{"formula": "amorphous 1:4:1 indium-gallium-zinc oxide", "case": "O atom (bonded to 1 In, 2 Ga and 1 Zn; 3.38 Å from the defect) at interstitial H (charge +1; as a hydroxyl; nearest metals Zn at 2.4 Å, Ga at 2.5 Å, Ga at 2.5 Å, In at 2.7 Å and In at 2.8 Å)", "xc": "r²SCAN", "remark": "not checked against measurements; a learned potential made the glass; without the cell's charged background, about 0.2 eV higher per unit of positive charge; with the core hole its sign may differ", "initial-state contribution to the O 1s binding energy shift from the average over O atoms in the defect-free film [eV]": 0.36, "initial-state ΔBE(O 1s) vs. the same atom without the defect [eV]": 0.13}
{"formula": "rhombohedral LaAlO3", "sg": "R-3c", "case": "W on La's site", "xc": "DD-RSH-CAM", "remark": "spin-orbit coupling matters here, and is left out; less sure for a partly filled d or f shell; r2SCAN misplaces the host's 4f levels; the host's gap may be too wide", "(3+/+) transition level above the valence band [eV]": 3.07, "(3+/+) transition level below the conduction band [eV]": 3.35, "(+/0) donor level above the valence band [eV]": 4.48, "(+/0) donor level below the conduction band [eV]": 1.94, "(0/-) acceptor level above the valence band [eV]": 5.75, "(0/-) acceptor level below the conduction band [eV]": 0.67}